2D heterostructure PtTeSe/Bi2Te2Se by HSE06 with a spin-orbit shift => computed band gap Eg of Bi2Te2Se 0.506 eV, computed band gap Eg of PtTeSe 1.131 eV
2D heterostructure Bi2Te3/SnS by HSE06 with a spin-orbit shift (remark: unreliable, as it has next to no gap) => computed band gap Eg of SnS 2.126 eV, computed band gap Eg of Bi2Te3 0.439 eV
Bi2Te2Se on GaTe by HSE06 with a spin-orbit shift => computed band gap Eg of GaTe 2.105 eV, computed band gap Eg of Bi2Te2Se 0.506 eV
InSe on Bi2Te2S by HSE06 with a spin-orbit shift => computed band gap Eg of Bi2Te2S 0.576 eV, computed band gap Eg of InSe 2.388 eV
2D heterostructure Bi2Se3/WSe2 by HSE06 with a spin-orbit shift (remark: unreliable, as it has next to no gap) => computed band gap Eg of WSe2 1.720 eV, computed band gap Eg of Bi2Se3 0.792 eV
2D heterostructure HfSe2/BiTeI by HSE06 with a spin-orbit shift => computed band gap Eg of BiTeI 0.974 eV, computed band gap Eg of HfSe2 1.132 eV
In2Se3-tet on PbI2 by HSE06 with a spin-orbit shift => computed band gap Eg of PbI2 2.450 eV, computed band gap Eg of In2Se3-tet 1.504 eV
2D heterostructure BiTeBr/phosphorene by HSE06 with a spin-orbit shift (remark: unreliable, as it has next to no gap) => computed band gap Eg of phosphorene 1.554 eV, computed band gap Eg of BiTeBr 1.226 eV